DFT results

r2SCAN+SOC gives the (100) surface plane of intermetallic PdCu5 (Cmmm) (slab thickness = 5.5 Å) a mean density of states in a window of roughly ±0.2 eV centred on E_F of 0.298 states/eV per atom.

r²SCAN gives the (11-20) surface plane of intermetallic Nb2Mo3 (R-3m) (slab thickness = 9.0 Å) a mean density of states in a window of roughly ±0.2 eV centred on E_F of 0.722 states/eV per atom.

r2SCAN+rVV10 predicts that Pd4Cu5 (I4/mmm) has a mean density of states in a window of roughly ±0.2 eV centred on E_F of 0.485 states/eV per atom.

SCAN+rVV10 gives the (100) surface plane of zirconium nickel copper silicide ZrNiCuSi2 (I-4m2) (slab thickness = 3.7 Å) a mean density of states in a window of roughly ±0.2 eV centred on E_F of 0.463 states/eV per atom.

rVV10 predicts that a (11-20) slab of yttrium carbide Y3C2 (around 7 angstroms thick, outermost yttrium swapped out for lutetium) has a mean density of states in a window of roughly ±0.2 eV centred on E_F of 0.470 states/eV per atom.

r²SCAN predicts that the (110) surface plane of platinum gallium germanide PtGaGe (F-43m) (slab thickness = 8.4 Å) (remark: doubtful) has a mean density of states in a window of roughly ±0.2 eV centred on E_F of 0.499 states/eV per atom.

GGA-PBEsol predicts that the (100) surface plane of MoGeSi (P4/nmm) (slab thickness = 6.8 Å) has a mean density of states in a window of roughly ±0.2 eV centred on E_F of 0.446 states/eV per atom.

rMS-RPBEl predicts that the (110) surface plane of NbHf2CN2 (I4mm) (slab thickness = 6.7 Å) has a mean density of states in a window of roughly ±0.2 eV centred on E_F of 0.277 states/eV per atom.